Simulation summary

Within PET-OMat-S (machine-learned potential), In3GaAl2N6 (Cm) is found to have a bulk modulus B0 of 144 GPa. ScIn2GaO6 (R3) was studied in SevenNet-l3i5 (machine-learned potential), where its bulk modulus B0 equals 165 GPa. Within MACE-MPA-0 (machine-learned potential), Ga5AlAs6 (C222) is found to have a bulk modulus B0 of 68 GPa. Within PET-OMAD-S (machine-learned potential), In3Ga2AlAs6 (Cm) is found to have a bulk modulus B0 of 58 GPa.